Simulation summary

Q: What does HSE06 give for Mg2Al2Te2S3 (P-3m1)?
A: The calculated smallest valence-to-conduction band separation at the same k-point is 3.65 eV, the calculated band gap in the presence of spin-orbit coupling is 2.69 eV and the calculated E_g^dir (with SOC) is 3.56 eV.

Q: What does r2SCAN+rVV10 give for AgSeO4 (P2_1/c)?
A: The calculated smallest valence-to-conduction band separation at the same k-point is 0.48 eV.

Q: What does r2SCAN give for Lu2Rh3Cd intermetallic (P-3m1)?
A: The resistivity–mean free path product along the worst axis is 22.4 ×10⁻¹⁶ Ω m².

Task: estimate the r2SCAN result for SrMg2Pt intermetallic (Cmcm).
Answer: volume-normalised absorption cross-section of a small spherical particle in water over 400–700 nm 31 μm²/μm³ and volume-normalised absorption cross-section of a small spherical particle in water over 700–1350 nm 5.8 μm²/μm³